Simulation summary

Compound	Symmetry	Case	Functional	Remark	Result
4H-SiC	P6₃mc, no. 186	interstitial O complexed with Ga on the Si site, 4H polytype, charge +1, Cs symmetry, local vibrational mode: the 3rd highest of 3, mainly a stretch of Si-O, in a phonon gap	r²SCAN	its lab check passed, but had no case like this	change in harmonic vibrational frequency upon ¹⁸O labeling of the ¹⁶O atom of the defect -11.5 cm^-1; ²⁸Si→³⁰Si isotope shift of the harmonic frequency for one Si atom 1.69 Å from the defect's O -5.5 cm^-1
monoclinic HfO₂	-	interstitial N complexed with Sn on the Hf site, charge +2, C1 symmetry, local vibrational mode: the highest of 2	r²SCAN	its lab check passed, but had no case like this	isotopic shift in harmonic frequency on replacing the defect's ¹⁴N with ¹⁵N -23.5 cm^-1; Δω_harm (¹⁶O → ¹⁸O at an O site 1.35 Å from the defect N) -15.7 cm^-1
diamond cubic Si	Fd-3m	Sb on Si's site next to interstitial N, charge 0, Cs symmetry, local vibrational mode: the 3rd highest of 3, mostly of atoms other than the defect's N	r²SCAN	-	isotopic shift in harmonic frequency on replacing the defect's ¹⁴N with ¹⁵N -1.8 cm^-1; ²⁸Si→³⁰Si isotope shift of the harmonic frequency for one Si atom 1.79 Å from the defect's N -9.5 cm^-1
alpha-Al2O3	R-3c	Si on Al's site next to interstitial H, charge -1, C3 symmetry, local vibrational mode: the highest of 2, mainly a stretch of Si-H	r²SCAN	rough, as the stretch pulls hard on its neighbours	harmonic frequency shift on replacing the defect's hydrogen with deuterium -806.1 cm^-1; ratio of harmonic wavenumbers before and after replacing the H atom in the defect with deuterium 1.398
α-quartz SiO₂	-	C on the O site complexed with B on the Si site, charge 0, C1 symmetry, local vibrational mode: the 3rd highest of 3, in a phonon gap	r²SCAN	its lab check passed, but had no case like this; may lie within the host's longitudinal optical band	harmonic vibrational frequency shift on substituting ¹⁰B for the defect's ¹¹B 5.8 cm^-1; ¹²C→¹³C isotope shift of the harmonic frequency for the defect's C atom -0.7 cm^-1
diamond-cubic Ge	Fd3̄m, no. 227	substitutional Si complexed with substitutional N, at the measured lattice, charge +1, C3v symmetry, local vibrational mode: the 3rd highest of 4, shared by the defect's N and Si, 2-fold degenerate	r²SCAN	-	change in harmonic wavenumber when the defect's silicon-28 atom is replaced by silicon-30 -3.2 cm^-1; isotopic shift in harmonic frequency on replacing the defect's ¹⁴N with ¹⁵N -4.0 cm^-1
β-Si₃N₄	-	N self-interstitial, charge +1, C1 symmetry, local vibrational mode: the highest of 2, mainly a stretch of N-N	r²SCAN	the structure may be metastable in r2SCAN	isotopic shift in harmonic frequency on replacing the defect's ¹⁴N with ¹⁵N -27.3 cm^-1; harmonic mode shift Δν on ¹⁵N labelling of one ¹⁴N site 1.25 Å away from the defect N -27.2 cm^-1
monoclinic ordered Hf₀.₅Zr₀.₅O₂	Pc, no. 7	Mg on the Hf site complexed with C on the O site, polar orthorhombic phase, Hf and Zr in alternate (001) planes, charge +2, at a 3-fold site of O, C1 symmetry, local vibrational mode: the highest of 3, mainly a stretch of O-C	r²SCAN	its lab check passed, but had no case like this	¹²C→¹³C isotope shift of the harmonic frequency for the defect's C atom -31.2 cm^-1; Δω_harm (¹⁶O → ¹⁸O at an O site 1.30 Å from the defect C) -23.7 cm^-1